According to r²SCAN, a Si atom occupying a Ga lattice site next to a Be atom occupying a Ga lattice site in beta-Ga2O3 [#12] (charge 0, on the Ga site with 4 O at 1.84 to 1.87 Å, atom: Be with 4 O at 1.65 to 1.78 Å, part of the defect) has a QTAIM atomic charge of Be in the ground state of 1.75 e.

At the r²SCAN level, a N vacancy next to a Be atom occupying a Ga lattice site in GaN (charge 0, atom: Be with 3 N at 1.70 Å, part of the defect) (remark: the vacancy's electrons may be shared out unevenly) shows a QTAIM atomic charge of Be in the ground state of 1.70 e.

At the r²SCAN level, vacancy-mediated migration of Be in CMo [#187] (Mo-site substitutional–vacancy pair, vacancy also on the Mo site) shows a Q_Bader(Be), lowest-energy state of 1.68 e, a magnetic moment of Be in the lowest-energy state of 0 Bohr magnetons, a ground-state relaxation volume of -2.1 Å³ and a d_min(Be-C) in the lowest-energy configuration of 1.81 Å.

According to r²SCAN, Be on Ta's site in Ta5N6 [P63/mcm] (the lowest of the inequivalent sites) has a net Bader charge of beryllium of 1.74 e, a magnetic moment on the Be atom of 0 Bohr magnetons, a trace of the relaxation volume tensor of -3.7 Å³ and a nearest Be–N separation of 1.70 Å.

According to r²SCAN, Be interstitial migration in Si2Ti [#70] (cell setting with a < b < c) has a Q_Bader(Be), lowest-energy state of 1.32 e, a magnetic moment of Be in the lowest-energy state of 0 Bohr magnetons, a ground-state relaxation volume of 9.2 Å³, a d_min(Be-Si) in the lowest-energy configuration of 2.03 Å and a d_min(Be-Ti) in the lowest-energy configuration of 2.50 Å.

According to r²SCAN, vacancy-mediated migration of Be in N2TaTi [#141] (ordered alloy, substitutional on the N site, paired with a N vacancy) has a Q_Bader(Be), lowest-energy state of 0.12 e, a magnetic moment of Be in the lowest-energy state of 0 Bohr magnetons, a ground-state relaxation volume of 3.1 Å³, a d_min(Be-Ti) in the lowest-energy configuration of 2.16 Å and a d_min(Be-Ta) in the lowest-energy configuration of 2.20 Å.

According to r²SCAN, Be at an interstitial site in NW [#221] has a net Bader charge of beryllium of 1.76 e, a magnetic moment on the Be atom of 0 Bohr magnetons, a trace of the relaxation volume tensor of 3.4 Å³ and a nearest Be–N separation of 1.94 Å.

According to r²SCAN, vacancy-mediated migration of Be in AlSc [#221] (Al-site substitutional–vacancy pair, vacancy also on the Al site) has a QTAIM (Bader) net atomic charge of Be at the saddle point of -1.09 e, a μ(Be) at the transition state of 0 Bohr magnetons, a transition-state relaxation volume of 2.1 Å³, a shortest Be–Sc separation in the transition-state geometry of 2.82 Å and a shortest Be–Al separation in the transition-state geometry of 3.26 Å.